Tl₂SeO₄ (space group Pnma, No. 62); DFT-r2SCAN; number of electrons in occupied 2p states per O atom: 4.8; barycentre of the filled part of the O 2p band referenced to the valence band edge Ev: -2.37 eV
Ag₂AuZnGa (space group P2₁/m, No. 11); DFT-r2SCAN; number of electrons in occupied 4s states per Ga atom: 1.4; EF-referenced center of mass of the occupied Ga 4s partial DOS: -6.43 eV; number of electrons in occupied 4p states per Ga atom: 2.6; EF-referenced center of mass of the occupied Ga 4p partial DOS: -4.13 eV
Ca₄PdCu₃ (space group Pmm2, No. 25); DFT-r2SCAN; number of electrons in occupied 4d states per Pd atom: 9.7; EF-referenced center of mass of the occupied Pd 4d partial DOS: -3.02 eV; number of electrons in occupied 3d states per Cu atom: 9.9; EF-referenced center of mass of the occupied Cu 3d partial DOS: -2.98 eV
LaIr6Ge4 (space group P-6m2); DFT-r2SCAN; number of electrons in occupied 4s states per Ge atom: 1.4; EF-referenced center of mass of the occupied Ge 4s partial DOS: -9.91 eV; number of electrons in occupied 4p states per Ge atom: 2.8; EF-referenced center of mass of the occupied Ge 4p partial DOS: -4.77 eV